compound  system  functional  remark  Bader charge q of the aluminum atom [e]  total Bader charge of the ligands [e]  outward displacement Δz of the aluminum atom [Å]  bond length from the Al atom to its nearest bonded surface atom [Å]  remaining surface coordination of the Al atom, ligands excluded
F-terminated α-Al2O3(0001) (10.2 F/nm²)  top Al atom (originally bonded to 3 F and 3 O) carrying 1 NMe3, 1.37 nm² supercell with the surface rebuilt  r2SCAN+rVV10  a state may be metastable; the surface has many rebuilt forms, and lower ones may exist  2.59  0.08  0.15  1.79  5